With anisotropic Eliashberg theory in r2SCAN, we obtain for Rh2Ag [P-3m1] an anisotropic Eliashberg T_c (r2SCAN, with any spin-orbit correction) of 0.1 K.
Calculations on La4As3S [Cmmm] (gap: HSE06) with r2SCAN, with independent particles yield a layer thickness d (OD = 3, λ = 193 nm) of 49 nm, a film RI at 193 nm of 2.09 and a k (film, λ = 193 nm) of 2.13.